DFT results

Zr6PtPd (I4/mmm), (100) surface, 11.7 Å film | HSE12s | DOS near EF (about ±0.2 eV): 0.812 states/eV per atom
Ag1 Al3 Cu1 (P-3m1, #164) | r2SCAN+SOC | DOS near EF (about ±0.2 eV): 0.240 states/eV per atom
Pt7 Sn3(110) surface (C2/m, #12), t_film = 7.6 Å | hybrid DFT (HSE06) | DOS near EF (about ±0.2 eV): 0.326 states/eV per atom
neptunium dodecaboride(001) surface (Fm-3m, #225), t_film = 11.1 Å | DFT (LDA) | DOS near EF (about ±0.2 eV): 0.631 states/eV per atom | near-EF spin polarization: 36.72 % | maximum local spin moment: 2.860 Bohr magnetons
Au1 Ca2 Pd1(010) surface (P2_1/m, #11), t_film = 4.5 Å | hybrid DFT (HSE06) (remark: doubtful) | DOS near EF (about ±0.2 eV): 0.455 states/eV per atom
Ba1 Ge1 Pt1 Sr1(11-20) surface (R3m, #160), t_film = 8.8 Å | DFT (r2SCAN) | DOS near EF (about ±0.2 eV): 0.879 states/eV per atom
Cu1 H2 Ti2 (I4/mmm, #139) | r2SCAN+rVV10 | DOS near EF (about ±0.2 eV): 0.599 states/eV per atom
Cu5 Mo1(110) surface (P4/mmm, #123), t_film = 7.2 Å | DFT (r2SCAN) | DOS near EF (about ±0.2 eV): 0.504 states/eV per atom
Mo2 Re1 Se8 W1 (Pm, #6), two-dimensional crystal, 3-layer-thick film | rVV10 | DOS near EF (about ±0.2 eV): 0.575 states/eV per atom
SmCd2, (10-10) film, about 9 Å thick | DFT (PBEsol) | DOS near EF (about ±0.2 eV): 3.193 states/eV per atom | near-EF spin polarization: 79.86 % | maximum local spin moment: 5.673 Bohr magnetons
RhPdAs, (10-10) film, about 11 Å thick (on the ordered crystal's own axes), with Ni for the outermost Pd | DFT (r2SCAN) | DOS near EF (about ±0.2 eV): 0.385 states/eV per atom
Au4 In2 Sb1(10-11) surface (R-3m, #166), t_film = 9.3 Å | OFR2 (remark: doubtful: the cells may differ in a second way, such as a distortion that only some of them made, so their differences needn't come from the stated change) | DOS near EF (about ±0.2 eV): 0.386 states/eV per atom
Y4PdZn2Al, (10-10) film, about 7 Å thick ({211} on the underlying cubic axes) | vdW-DF2 | DOS near EF (about ±0.2 eV): 0.925 states/eV per atom
Al1 Ir1 Sc2(110) surface (P4/mmm, #123), t_film = 11.6 Å | DFT (LDA) | DOS near EF (about ±0.2 eV): 0.587 states/eV per atom
Au1 Fe1 O6 Sr2(11-20) surface (R-3, #148), t_film = 11.2 Å | DFT (PBEsol) (remark: not the ground state) | DOS near EF (about ±0.2 eV): 0.227 states/eV per atom | near-EF spin polarization: -17.54 % | maximum local spin moment: 2.452 Bohr magnetons
Ir1 Pt1(001) surface (I4_1/amd, #141), t_film = 3.9 Å | hybrid DFT (HSE06) (remark: doubtful) | DOS near EF (about ±0.2 eV): 0.837 states/eV per atom
Zn3 Zr1(0001) surface (P6_3/mmc, #194), t_film = 6.5 Å | DFT (LDA) (remark: doubtful) | DOS near EF (about ±0.2 eV): 0.672 states/eV per atom
Fe8 Pt1(100) surface (I4/mmm, #139), t_film = 4.3 Å | vdW-DF2 | DOS near EF (about ±0.2 eV): 1.281 states/eV per atom | near-EF spin polarization: -48.79 % | maximum local spin moment: 2.802 Bohr magnetons
Hf2 Ir3 Mg1(110) surface (P4/mmm, #123), t_film = 8.9 Å | MGGAC (remark: doubtful) | DOS near EF (about ±0.2 eV): 0.438 states/eV per atom
N5 Nb1 Y4(100) surface (I4, #79), t_film = 11.2 Å | hybrid DFT (HSE06) | DOS near EF (about ±0.2 eV): 0.216 states/eV per atom
Al4 Co1 Ir1 Rh2(11-20) surface (R-3m, #166), t_film = 6.2 Å | DFT (r2SCAN) (remark: doubtful) | DOS near EF (about ±0.2 eV): 0.369 states/eV per atom | near-EF spin polarization: -9.68 %
Al1 N1 Si1 Ti1 (P6_3mc, #186) | DFT (r2SCAN) | DOS near EF (about ±0.2 eV): 0.571 states/eV per atom
Al1 V8 (I4/mmm, #139) | DFT (PBEsol) | DOS near EF (about ±0.2 eV): 1.350 states/eV per atom
Bi2 Ca3 Pd4(110) surface (C2/m, #12), t_film = 8.4 Å | r2SCAN+SOC | DOS near EF (about ±0.2 eV): 0.461 states/eV per atom
TiNbO4 (Pmma), (100) surface, 5.8 Å film | N12 | DOS near EF (about ±0.2 eV): 0.421 states/eV per atom | near-EF spin polarization: 43.90 % | maximum local spin moment: 0.271 Bohr magnetons
CrB-type yttrium monosilicide(001) surface (Cmcm, #63), t_film = 17.1 Å | DFT (PBEsol) | DOS near EF (about ±0.2 eV): 0.595 states/eV per atom
Mo1 Nb1 O4(100) surface (I-4m2, #119), t_film = 6.0 Å | rMS-RPBEl | DOS near EF (about ±0.2 eV): 0.467 states/eV per atom
Pt2 Sr1 Zr1, thin (110)-oriented layer, ~10 Å thick, indexed on the ordered crystal's axes | TASK | DOS near EF (about ±0.2 eV): 0.509 states/eV per atom
Y4Ga2N (I4/mmm), (001) surface, 22.3 Å film | r2SCAN+D3(BJ)+SOC | DOS near EF (about ±0.2 eV): 0.470 states/eV per atom
As4 P1 Sn5(001) surface (I4/mmm, #139), t_film = 14.2 Å | DFT (LDA) (remark: doubtful) | DOS near EF (about ±0.2 eV): 0.397 states/eV per atom
tellurium(111) surface (Pm-3m, #221), t_film = 9.1 Å | DFT (LDA) (remark: doubtful) | DOS near EF (about ±0.2 eV): 0.686 states/eV per atom
CaZn2GaAl (Imm2), (100) surface, 12.2 Å film | r2SCAN+rVV10 (remark: doubtful) | DOS near EF (about ±0.2 eV): 0.391 states/eV per atom